First-principles data

With HSE06 ΔSCF on r2SCAN+rVV10 geometries, we obtain for a C atom (bonded to 2 N and C; one of 2 alike) of intact adsorbed bis(N,N'-diisopropylacetamidinato)magnesium on α-cristobalite SiO2(101) with 4.9 single silanols per nm² (coverage 0.61 per nm²) (remark: not checked against measurements; at best metastable, as a reacted form is lower) a core-level C 1s binding-energy shift (relative to C bonded to 2 N and C in gaseous Mg(iPr-amd)2) of 0.20 eV.